DFT results

* bare Ru(0001), S atom (in OS; bonded to O, and to 2 Ru of the surface) of reacted SOCl2 (split into OS (on Ru) and 2 × Cl (on Ru)), coverage 0.99 per nm²: r²SCAN ΔSCF on r²SCAN+rVV10 geometries (remark: not checked against measurements; other products may be lower) S 2p3/2 core-level shift relative to S bonded to O and 2 Cl in gas-phase SOCl2, with the work function of the adsorbate-free surface added -6.57 eV, initial-state part of the S 2p3/2 shift (relative to S bonded to O and 2 Cl in gaseous SOCl2, after adding the adsorbate-free surface's work function) -2.83 eV, final-state (screening) part of the S 2p3/2 shift (relative to S bonded to O and 2 Cl in gaseous SOCl2, after adding the adsorbate-free surface's work function) -3.74 eV